Within PBE0@PBE, a 2D form of Sb$_{2}$Se$_{3}$ (bilayer, 180° twist, Se on top of Se) is found to have an EA of 4.4 eV.
Within HSE06@PBE, a 2D form of ordered In$_{0.5}$Ga$_{0.5}$Se$_{0.5}$Te$_{0.5}$ (remark: doubtful) is found to have an EA of 3.4 eV.
Within PBE+D3(BJ), a sheet of Bi2Se2Te (two layers, parallel, Se over Se) is found to have an EA of 4.7 eV.
A 2D form of ZrNBr was studied in hybrid DFT (HSE06), where its EA equals 4.3 eV.
A 2D form of InS (bilayer, one layer rotated by 180°, S at the hollow site) was studied in MS2, where its EA equals 4.6 eV.
Within optB86b-vdW, a 2D form of WSeTe (parallel-stacked bilayer, Se on top of W) (remark: doubtful) is found to have an EA of 3.3 eV.
A sheet of WS2 (two layers, turned 180°, S over S) was studied in PBE+D3(BJ), where its EA equals 3.8 eV.
A sheet of MoSTe (two layers, parallel, Te over a hollow) was studied in hybrid DFT (HSE06) (remark: doubtful), where its EA equals 5.8 eV.
A 2D form of MoSeTe (parallel-stacked bilayer, Te on top of Se) was studied in DFT (r2SCAN) (remark: doubtful), where its EA equals 4.9 eV.
A sheet of BiSbSeTe2 (two layers, parallel, Te over Sb) was studied in PBE+D3(BJ) (remark: doubtful), where its EA equals 4.4 eV.
Within RPBE, a sheet of PtSSe (remark: doubtful) is found to have an EA of 3.9 eV.
A sheet of MoTe2 (two layers, turned 180°, Te over Mo) was studied in DFT (LDA), where its EA equals 4.1 eV.
A 2D form of ordered InSe$_{0.5}$S$_{0.5}$ (bilayer, 0° twist, S at the hollow site) was studied in PBEsol+D3(BJ) (remark: doubtful), where its EA equals 4.4 eV.
Within hybrid DFT (HSE06), a 2D form of InSe (two monolayers in the same orientation, selenium above selenium) is found to have an EA of 4.2 eV.
Within PBE+D3(BJ), a 2D form of GaSe (2L, θ = 180°, Se atop Ga) is found to have an EA of 4.0 eV.
Within DFT (LDA), a sheet of CdF2 (two layers, turned 180°, F over F) is found to have an EA of 5.8 eV.
A sheet of Zn2PBr (two layers, turned 180°, Br over P) was studied in revPBE+D3(BJ) (remark: doubtful), where its EA equals 3.9 eV.
Within PBE+D3, a 2D form of Bi$_{2}$SeTe$_{2}$ (bilayer, 180° twist, Te on top of Te) is found to have an EA of 4.5 eV.
A 2D form of Bi$_{2}$SSe$_{2}$ (parallel-stacked bilayer, Se on top of S) was studied in r²SCAN+rVV10, where its EA equals 5.1 eV.
Within PBE+D3(BJ), a 2D form of ordered AlTe$_{0.5}$Se$_{0.5}$ (bilayer, one layer rotated by 180°, Se at the hollow site) (remark: doubtful) is found to have an EA of 3.7 eV.
A 2D form of MoSSe was studied in hybrid DFT (HSE06) (remark: doubtful), where its EA equals 3.4 eV.
A sheet of WTe2 (two layers, parallel, Te over W) was studied in rev-vdW-DF2 (remark: doubtful), where its EA equals 3.9 eV.
Within PW91, a sheet of Al2SeS (two layers, parallel, Se over a hollow) (remark: doubtful) is found to have an EA of 4.2 eV.
A 2D form of PtS$_{2}$ (bilayer, one layer rotated by 180°, S over deeper-lying S) was studied in DFT (r2SCAN) (remark: doubtful), where its EA equals 4.7 eV.